{"compound": "one Pb atom on a free-standing octahedral (1T) PtS2 monolayer missing one S atom from its upper face", "method": "r2SCAN+rVV10", "remark": "not checked against measurements; may not be converged; assumes that the spin changes freely", "penetration barrier from above, relative to the landing site [eV]": 2.91, "Ea for penetration of the sheet from below, from the landing site [eV]": 2.27}
{"compound": "single Li atom on suspended pristine single-layer 1H-WSe2, 6% biaxial tension applied", "method": "HSE06+rVV10 on r2SCAN+rVV10 geometries", "remark": "not checked against measurements", "activation energy for penetration of the sheet from the site where it lands [eV]": 1.99}
{"compound": "one N atom on free-standing bicrystalline graphene with a 21.8° misorientation (pentagon-heptagon tilt boundary)", "method": "RPBE-D3(0) on r2SCAN+rVV10 geometries", "remark": "r2SCAN+rVV10 missed the one such barrier measured; bonds of the sheet break open; only between two bound sites, not for getting free; leaving the opening costs more; partly strain, at r2SCAN+rVV10's lattice constant", "barrier to cross the sheet from the site where it first adsorbs [eV]": 1.20}
{"compound": "Re adatom on a free-standing 1H-NbS2 monolayer with a V_S2 column vacancy (top and bottom S of the same column missing)", "method": "r2SCAN+rVV10 on rev-vdW-DF2 geometries", "remark": "not checked against measurements; noisy, as this method makes the sheet falsely magnetic", "activation energy for penetration of the sheet from the site where it lands [eV]": 2.31}
{"compound": "one zirconium atom on an unsupported 1T-PtS2 monolayer with two sulfur vacancies, one on each side, at the closest possible distance", "method": "rev-vdW-DF2 on r2SCAN+rVV10 geometries", "remark": "not checked against measurements; may not be converged; the empty opening is metastable; a trap on the path costs more to leave; leaving the opening costs more", "activation energy for penetration of the sheet from the site where it lands [eV]": 0.12}